Simulation summary

Calculations on an ordered monolayer of the amine C6H7N (R-NH2 → RNH2*, R = phenyl) on clean hexagonal La2O3(0001) slab with optB88-vdW on rev-vdW-DF2 geometries (remark: not checked against measurements; a small difference, which magnifies errors) yield a reaction energy per added molecule (on going from 2.99 to 3.74 per nm², negative if favourable) of -1.2 eV and a reaction energy per added molecule (on going from 3.74 to 4.99 per nm², negative if favourable) of -0.5 eV. With r2SCAN+rVV10 on rev-vdW-DF2 geometries, we obtain for an ordered monolayer of the carboxylic acid C7H6O2 (R-COOH → RCOO* + ½ H2, R = phenyl) on bare Nb(110) (remark: not checked against measurements; a small difference, which magnifies errors; at one density or more, a carboxylate has bent over, and binds through its carbon too) a reaction energy per added molecule (on going from 3.72 to 4.34 per nm², negative if favourable) of -3.6 eV and a reaction energy per added molecule (on going from 4.34 to 5.21 per nm², negative if favourable) of -1.5 eV.